Calculated properties

Q: What does r²SCAN give for a neutral vacancy on the Ni sublattice (12-fold site) in hexagonal Ni2Ge in P-62m (27-atom cell, Ge-rich growth conditions)?
A: The energy of formation is 0.19 eV.